Simulation summary

Fe incorporated on the Mn sublattice (site 2 of 4) in Mn₁₃Si₃ (Pm-3m) (1 in 26) was studied in GGA-PBEsol (remark: doubtful), where its DOS within ~0.4 eV of E_F equals 1.127 states/eV per atom, its spin polarization around the Fermi energy equals 44.07 %, its net spin magnetic moment per cell equals 12.13 μB and its maximum atom-resolved spin moment equals 2.135 μB.

Within r²SCAN, the (110) surface of CaY2Cu (P4/mmm) (12.4 Å film) is found to have an E_vac − E_F of 2.96 eV.

Sn₂KS₄ (Cm) was studied in GGA-PBEsol, where its conduction-band effective mass equals 0.77 m₀.

Ta₂TiSi₂ (P4/mbm) was studied in PET-OMat-S (machine-learned potential), where its V/N equals 15.6 A^3/atom.